| Compound | Space group | Theory | Remark | Formation energy [eV/atom] |
|---|---|---|---|---|
| Ge₃C | R3m, #160 | revTPSS | doubtful: it includes the strain energy of another functional's geometry | 0.53 |
| V2GeSn | Pmm2 | PBEsol | - | 0.14 |
| MgZn5S4Se2 | P3m1 | LDA | - | -0.91 |
| Cd₂Zn₂STe₃ | Pmm2, #25 | PET-OMAD-S (machine-learned potential) | - | -0.43 |
| Ti₂MoPd | Fm3̄m, #225 | RPA@r2SCAN | - | -0.39 |
| NbVFe | Imma, #74 | r2SCAN | doubtful: a missing or small moment may come from starting with too little spin, or none | 0.00 |
| ZrCu₄Ga | F4̄3m, #216 | r2SCAN | - | -0.15 |
| Pb2HgSn3S6 | C2/m | optB88-vdW | - | -0.56 |